Calculated properties

La2ZrNbGe2 (Immm, no. 71)
functional: PET-OMat-S (machine-learned potential)
incompressibility: 58 GPa

WMoRu2 (P4/mmm)
functional: PET-OMAD-S (machine-learned potential)
incompressibility: 301 GPa

LiScTe2 (R-3m)
functional: DFT (PBEsol)
incompressibility: 39 GPa

ScHfSnN (P-3m1)
functional: DFT (PBEsol)
incompressibility: 139 GPa